Simulation summary

1. tetragonal LaRh2Sn2 (P4/nmm): r²SCAN mean interband ε2 from 800 to 2500 nm 36
2. tetragonal Sc2CuGe2 (P4/mbm): r²SCAN wavelength (dip in reflectance) 410 nm, reflectance (dip in reflectance) 40 %
3. hexagonal Zr2BrCl3 (P-6m2): r²SCAN+rVV10 electron mass (in the ab plane) 0.74 m_e, electron mass (along c) 1.2 m_e
4. Co2(TeO3)Cl2 (P21/m): r²SCAN+U+rVV10 net magnetic moment 0.0 μB per atom